Within rev-vdW-DF2//PBE0-D3(BJ), the gas-phase reaction Ru(Me-amd)2(CO)2 → Ru(Me-amd)2(CO) + CO (Me-amd: N,N'-dimethylacetamidinate) (remark: the same calculation in ωB97M-V missed its lab check) is found to have a reaction enthalpy at 298 K of 201.9 kJ/mol.
A tungsten-for-gallium substitution in InGaZnO4 (P2/m) (ordered-cation model, N↑ − N↓ equivalent to 0 μB at q = +3 and 1 μB at q = +2) was studied in DD-r²SCAN, where its configuration coordinate displacement ΔQ for the +3/+2 transition equals 2.42 amu^½ Å and its largest atom displacement on changing charge state, +3/+2 equals 0.08 Å.
H⁻ formation from gaseous IrHF3 by electron-induced ion-pair dissociation, leaving IrF3⁺ was studied in CCSD(T)//ωB97X-D3(BJ) (remark: not checked against measurements; includes a large, rough spin-orbit shift; a ground state's spin is unsure), where its thermochemical reaction threshold ΔE(0 K) equals 12.60 eV.
Zn_6 on single-layer WSe2 (best structure from the search, no reaction with the substrate) was studied in r²SCAN+rVV10 (remark: this method missed its lab check; a larger cell may hold a lower, longer shape), where its energy gain per atom on clustering of isolated adatoms (positive if clustering is favorable) equals 0.41 eV, its dissociation energy for loss of one atom as an isolated adatom equals 0.79 eV, its E_form per atom (vs. bulk metal) equals 1.10 eV, its average binding energy per atom of the supported cluster, free-atom reference (positive = bound) equals 0.59 eV, its energy to split into supported clusters of 4 and 2 atoms equals 0.97 eV and its energy to split into supported clusters of 3 and 3 atoms equals 0.92 eV.
the protolytic elimination of HCl from MoO2Cl2 + N2H4 to form MoO2(NH2NH)Cl in the gas phase was studied in r²SCAN-D4//ωB97X-D3(BJ) (remark: the same calculation in ωB97M-V missed its lab check on activation energies; the saddle lies below the separated products), where its enthalpy barrier at 298 K with respect to the free reactants on the singlet potential energy surface equals 5.5 kJ/mol.
Within HSE06-D3(BJ)//r²SCAN+rVV10, a full inhibitor layer of 3-hexyne (bound by hexyne + H* → C6H11*) on amorphous HfO2 with 6.7 OH/nm² (2.5 molecules per nm² in a 1.19 nm² surface cell) (remark: r2SCAN+rVV10 missed its lab check on layers' densities and losses; one patch of a glass that a learned potential made; this layer may not form) is found to have a mean ΔE_rxn per molecule of -1.93 eV and a reaction energy for reinstating the most weakly bound molecule in the layer of -1.82 eV.
gaseous RuF2Cl (name: chlorodifluororuthenium) was studied in r²SCAN-D4//ωB97X-D3(BJ) (remark: not checked against measurements; a ground state's spin is unsure), where its adiabatic ionization potential equals 9.88 eV.
Within ωB97M-V//ωB97X-D3(BJ), the Sn(NH2)3⁺ + F dissociation pathway of isolated SnF(NH2)3⁺ (remark: not checked against measurements; a structure keeps a stray imaginary mode) is found to have a dissociation energy at 0 K of 2.60 eV.
Within CCSD(T)//ωB97X-D3(BJ), gaseous SnCl2Br2 (name: dibromodichlorotin) (remark: not checked against measurements) is found to have an ionisation energy (vertical) of 11.21 eV, an adiabatic ionization potential of 10.60 eV, a vertical electron affinity EA_v of 1.41 eV, an AEA of 2.50 eV and an E(neutral) − E(anion) at the anion's equilibrium geometry of 3.54 eV.
CH3C(CH3)NH(ads) on CoSi(100) with Co/Si termination was studied in rev-vdW-DF2 (remark: this method missed its lab check), where its ΔE_ads (negative for stable adsorption) equals -1.74 eV and its formation energy E_f with respect to gaseous CH4, NH3 and H2 equals 1.38 eV.
the gas-phase reaction AuMe3(C2Me2) → AuMe3 + butyne (C2Me2: 2-butyne, butyne: 2-butyne) was studied in a collision-limit estimate on CCSD(T)//PBE0-D3(BJ) (remark: not checked against measurements), where its log10(k∞,max/s⁻¹) at 200 °C equals 9.3, its log10(k∞,max/s⁻¹) at 300 °C equals 10.8 and its log10(k∞,max/s⁻¹) at 400 °C equals 11.9.
Within RPBE on r²SCAN+rVV10 geometries, one Na atom on free-standing pristine monolayer 1T-HfS2 (remark: not checked against measurements; may not be converged) is found to have an Eb for penetration through the sheet, from the landing site of 4.80 eV.
An In atom (neighbours O at 2.07, 2.09, 2.09, 2.16 and 2.32 Å; nearest metal Ga at 3.11 Å; 2.13 Å from the defect) at an O vacancy (charge +1; the missing O was bonded to 1 In and 2 Ga; nearest metals Ga at 1.7 Å, In at 2.1 Å, Ga at 2.6 Å, Ga at 2.6 Å and Ga at 3.4 Å) in amorphous In-Ga-Zn oxide (In:Ga:Zn = 2:3:1) was studied in LAK on r²SCAN geometries (remark: not checked against measurements; a learned potential made the glass; the isotropic part lacks core polarization; this form is never the stable one in HSE06), where its isotropic hyperfine constant A_iso of ¹¹⁵In equals 259 MHz, its ¹¹⁵In hyperfine coupling tensor principal component (smallest in magnitude) equals 237 MHz, its intermediate-magnitude principal value of the ¹¹⁵In hyperfine tensor equals 238 MHz and its ¹¹⁵In A-tensor principal value (largest by absolute value) equals 303 MHz.
the reaction Ta((CH3)3CN)(N(CH3)2)3(g) + 6 Al(CH3CH(CH2)CH3)3(g) → Al3Ta(s) + 3 Al(CH3CH(CH2)CH3)2(N(CH3)2)(g) + (CH3)3CNH2(g) + 5 CH3CH(CH3)CH3(g) + 7 CH3C(CH2)CH3(g) was studied in RPBE//rev-vdW-DF2 (remark: this method missed its lab check, putting depositions too far uphill), where its electronic reaction energy ΔEr equals -2.72 eV, its ΔG_rxn (200 °C, each gas at 1 bar) equals -9.46 eV, its ΔG_rxn (300 °C, each gas at 1 bar) equals -10.79 eV and its ΔG_rxn (400 °C, each gas at 1 bar) equals -12.11 eV.
Within r2SCAN meta-GGA, an O atom (of a hydroxyl; neighbours Zn at 2.00 Å (which has 4 O), In at 2.18 Å (6 O), In at 2.26 Å (6 O); H at 1.011 Å; 1.01 Å from the defect) at interstitial H (charge +1; as a hydroxyl; nearest metals Zn at 2.3 Å, In at 2.6 Å, In at 2.7 Å, In at 2.8 Å and In at 2.8 Å) in amorphous In-Zn oxide (In:Zn = 2:1) (remark: not checked against measurements; a learned potential made the glass; without the cell's charged background, about 0.2 eV higher per unit of positive charge; with the core hole its sign may differ) is found to have an initial-state chemical shift of the O 1s binding energy from its mean in the defect-free film of 0.60 eV and an initial-state contribution to the O 1s binding energy shift, referenced to the same atom with no defect present of 0.82 eV.
The reaction [S]* + Ru(EtCp)2 → EtCp* + [S]Ru(EtCp)* (Ru(EtCp)2 = bis(ethylcyclopentadienyl)ruthenium) at a full inhibitor layer of butanethiol (bound by BuSH → C4H9* + S* + ½ H2; 2.7 per nm²) on bare W(110) (1.48 nm² cell) was studied in r²SCAN+rVV10 (remark: not checked against measurements; a product has no bond to the surface, and might desorb), where its ΔE_rxn (separated reactants → adsorbed products) equals 1.57 eV.
the reaction Mo(N(CH3)2)4* + H* → Mo(N(CH3)2)3* + HN(CH3)2* on Mo(110) precovered with 4.6 H per nm² (1.75 nm² of surface per periodic cell) was studied in harmonic transition-state theory on rev-vdW-DF2 (remark: this method missed its lab check on clean surfaces' barriers; may be too fast, as any rise to the separated fragments isn't counted), where its common logarithm of the rate constant of the forward reaction in s⁻¹ per site, at 200 °C and unit coverages equals -0.7, its common logarithm of the rate constant of the forward reaction in s⁻¹ per site, at 300 °C and unit coverages equals 1.7 and its common logarithm of the rate constant of the forward reaction in s⁻¹ per site, at 400 °C and unit coverages equals 3.4.
Within ωB97M-V//ωB97X-D3(BJ), gas-phase NH3⁺ formation via e⁻ + SiF4(NH3) → SiF4 + NH3⁺ + 2e⁻ (remark: not checked against measurements) is found to have a thermochemical reaction threshold ΔE(0 K) of 10.44 eV.
N2 on the (10-15) surface of ruthenium was studied in optB88-vdW//rev-vdW-DF2 (remark: the same calculation in rev-vdW-DF2 missed its lab check on binding energies), where its harmonic Gibbs free energy of adsorption at 10 Pa and 200 °C equals 0.30 eV, its harmonic Gibbs free energy of adsorption at 10 Pa and 300 °C equals 0.56 eV and its harmonic Gibbs free energy of adsorption at 10 Pa and 400 °C equals 0.81 eV.
Within r²SCAN+rVV10, AlHMe2 adsorbed on bare α-Al2O3(0001) (coverage 0.73 per nm², reacted: split into AlCH3 (on O), H (on Al) and CH3 (on Al), 1 Al-H and 1 Al-C bonds opened) is found to have a total Bader charge of the atoms originally in the adsorbate of 0.19 e and an adsorption-induced change in vacuum level, ΔE_vac of 0.82 eV.
Within harmonic transition-state theory on optB88-vdW//rev-vdW-DF2, the elementary step CH2CHCH2* + O* → CH2CCH2* + OH* on Ir(211) (remark: the same calculation in rev-vdW-DF2 missed its lab check on barriers; a much lower path may exist) is found to have a common logarithm of the rate constant of the forward reaction in s⁻¹ per site, at 200 °C and unit coverages of -10.4, a common logarithm of the rate constant of the forward reaction in s⁻¹ per site, at 300 °C and unit coverages of -6.4, a common logarithm of the rate constant of the forward reaction in s⁻¹ per site, at 400 °C and unit coverages of -3.7 and a log10(k_rev/s⁻¹) at 300 °C, per site at unit coverages of -2.1.
Within ωB97X-D3(BJ), the transition state of the gas-phase ligand exchange HfI4 + SiH3N(CH3)2 → Hf(N(CH3)2)I3 + SiH3I (S = 0 pathway) is found to have a Si-I distance (forming bond) of 2.53 Å and a MBO(Si···I) for the bond being formed of 0.85.
Within r²SCAN+rVV10, the reaction Hf-O + HF → Hf-F + H-O of one molecule with one Hf-O bond in amorphous Hf2Si2O5N2 (at one 1.89 Å bond picked as typical, with the attacked Hf bonded to 3 O and 2 N, and the leaving O to 1 Si and 1 Hf at an angle of 157° to the bond, with the molecule beside it, before it reacts) (remark: a learned potential made the glass) is found to have a Bader charge on Hf at the site of attack of 2.54 e, a q_Bader(leaving O) of -1.44 e, a Bader charge of the molecule-derived F of -0.82 e and a Bader charge of the transferred hydrogen of 0.75 e.
An O atom (bonded to 3 In and 1 Zn; 3.85 Å from the defect) at an O vacancy holding one H (charge -1; as H on metal; the missing O was bonded to 1 In and 2 Ga; nearest metals Zn at 1.7 Å, In at 1.8 Å, In at 2.3 Å, In at 2.4 Å and Ga at 3.5 Å) in non-crystalline In–Ga–Zn oxide with [In]:[Ga]:[Zn] = 4:1:1 was studied in r2SCAN meta-GGA (remark: such values missed their lab check; a learned potential made the glass; metals trap two of the electrons, and in HSE06 such forms are almost never as stable as charge +1), where its ¹⁷O quadrupolar coupling constant C_Q equals -2.17 MHz and its quadrupolar asymmetry equals 0.72.